With DFT-HSE06, we obtain for a (010) slab of chalcostibite CuSbS2 (terminated by CuSbS2 over CuSbS2, from the bulk band edges) an electron affinity (EA) of 3.95 eV. In the lab, CuSbS2 (Pnma) shows an electron affinity of 3.43 eV (XPS).
With r²SCAN+rVV10, we obtain for the (111) surface of UH8C14O6 (C2/m) (ending in O over H, from the bulk band edges) an electron affinity (EA) of 4.95 eV.